DFT results

r2SCAN+U gives SrCa7Mn5Ti3O23 in P1 a formation enthalpy of -2.9 eV/atom.
r2SCAN+rVV10 gives C2P4O4S4F4 in P2/c a formation enthalpy of -1.1 eV/atom.
r2SCAN predicts that Sc12CuIn3 in P4/mmm has a formation enthalpy of -0.3 eV/atom.
r2SCAN+U gives 6H-TlNiF3 a formation enthalpy of -2.2 eV/atom.